DFT results

formula & space group & theory & remark & energy relative to the composition-weighted average of Co$_3$Ge$_2$Se$_2$ and Co$_3$Ge$_2$S$_2$ in their R$\bar{3}$m forms [meV per atom] \\
\hline
Co$_3$Ge$_2$SeS & R3m & GGA-PBE & doubtful: it includes the strain energy of another functional's geometry & -0.747 \\